First-principles data

At the HSE level, CsPaF6 in Cmme shows a calculated energy band gap of 6.27 eV.